| formula | space group | system | theory | theoretical minimum direct band gap [eV] |
|---|---|---|---|---|
| MgBeZn4S6 | Cm, #8 | uniaxial strain ε = +2% along [100] | evGW0@r2SCAN | 4.359 |
| SiAs2O7 | P63/m, #176 | - | r²SCAN | 4.062 |